Computed values

- Cu1 Ru4 (Immm, no. 71): r2SCAN meta-GGA distance from ruthenium to the furthest atom in its first coordination sphere 2.723 Å
- Al6 Cu1 Ru2 (C2/c, no. 15), -0.5% uniaxial strain along [010]: r2SCAN meta-GGA distance from ruthenium to the furthest atom in its first coordination sphere 2.518 Å, mean transverse normal strain 0.182 %
- Ir3 O8 Ru1 (Immm, no. 71), +2% uniaxial strain along [100]: r2SCAN meta-GGA distance from ruthenium to the furthest atom in its first coordination sphere 2.001 Å, mean transverse normal strain -0.636 %
- N4 Ru3 Zr1 (Cmmm, no. 65), at 3 GPa: r2SCAN meta-GGA distance from ruthenium to the furthest atom in its first coordination sphere 2.183 Å, relative volume change -0.954 %
- Al3 Ru7 (C2/m, no. 12), at 8 GPa: r2SCAN meta-GGA distance from ruthenium to the furthest atom in its first coordination sphere 3.077 Å, relative volume change -2.893 %
- Pt1 Ru7 (Fmm2, no. 42), -1% uniaxial strain along [010]: r2SCAN meta-GGA distance from ruthenium to the furthest atom in its first coordination sphere 2.743 Å, mean transverse normal strain 0.242 %
- Cr1 Ir3 Ru2 (Amm2, no. 38), -0.5% uniaxial strain along [010]: r2SCAN meta-GGA distance from ruthenium to the furthest atom in its first coordination sphere 2.738 Å, mean transverse normal strain 0.115 %
- Ga4 Mn2 Rh1 Ru5 (Cm, no. 8), +3% biaxial strain in the (010) plane: DFT (PBEsol) (remark: not the ground state) distance from ruthenium to the furthest atom in its first coordination sphere 3.100 Å, relative change in the (010) interplanar spacing -2.600 %
- Ru1 Si1 Ti1 (Pnma, no. 62), -3% biaxial strain in the (001) plane: r2SCAN meta-GGA distance from ruthenium to the furthest atom in its first coordination sphere 2.418 Å, relative change in the (001) interplanar spacing 3.705 %
- RuFeP2 (P21/m), +0.5% biaxial strain in the (001) plane: DFT (PBEsol) distance from ruthenium to the furthest atom in its first coordination sphere 2.476 Å, relative change in the (001) interplanar spacing -0.411 %
- Ge1 Hf1 Ru1 (Pnma, no. 62), +1% biaxial strain in the (100) plane: r2SCAN meta-GGA distance from ruthenium to the furthest atom in its first coordination sphere 2.549 Å, relative change in the (100) interplanar spacing -0.843 %
- YRuIr (Imma), -3.6% biaxial strain in the (001) plane: r2SCAN meta-GGA distance from ruthenium to the furthest atom in its first coordination sphere 2.699 Å, relative change in the (001) interplanar spacing 5.170 %
- TiSi2-type RuAl₂, -2% biaxial strain in the (001) plane: r2SCAN meta-GGA distance from ruthenium to the furthest atom in its first coordination sphere 2.661 Å, relative change in the (001) interplanar spacing 0.988 %
- C2 Mo1 N4 Ru1 Ta4 (Cm, no. 8), +1% biaxial strain in the (001) plane: r2SCAN meta-GGA distance from ruthenium to the furthest atom in its first coordination sphere 2.559 Å, relative change in the (001) interplanar spacing -0.822 %